Calculated properties

| Crystal | Space group | Theory | Signed spin polarisation of the current (majority +, minority −) [%] | min. plasma freq. over all directions [eV] | max. eigenvalue of the ω_p tensor [eV] | Resistivity–mean free path product [10⁻¹⁶ Ω m²] | Resistivity times electron mean free path along the axis where the product is smallest [10⁻¹⁶ Ω m²] | Resistivity–mean free path product along the least favorable axis [10⁻¹⁶ Ω m²] |
|---|---|---|---|---|---|---|---|---|
| tetragonal FeRh₅Ga₄ intermetallic | P4/mmm | r2SCAN meta-GGA | 0.00 | 1.88 | 4.01 | 20.7 | 15.3 | 69.9 |
| orthorhombic Ni₃Si₂ (nickel silicide) | Cmcm | r2SCAN meta-GGA | 0.00 | 1.72 | 2.45 | 29.6 | 24.8 | 42.6 |
| hexagonal ZrNiAl intermetallic | P6̄2m | r2SCAN meta-GGA | 0.00 | 1.13 | 4.66 | 24.6 | 9.4 | 128.2 |
| NdIr3Si2 | Imma | r2SCAN meta-GGA | 0.00 | 2.53 | 4.81 | 26.1 | 16.0 | 39.9 |
| quaternary Heusler SnRhCoMn | - | r2SCAN meta-GGA | 84 | 5.26 | 5.26 | 13.3 | 13.3 | 13.3 |
| MnIr4Ga3 | Pmmm | r2SCAN meta-GGA | 0.00 | 2.77 | 4.36 | 24.6 | 15.6 | 37.7 |
| cubic LaIr₂ intermetallic | Fd3̄m | r2SCAN meta-GGA | 0.00 | 2.51 | 2.51 | 31.7 | 31.7 | 31.7 |
| CeCo2Si2 | I4/mmm | r2SCAN meta-GGA | 76 | 3.28 | 3.64 | 14.0 | 12.3 | 15.1 |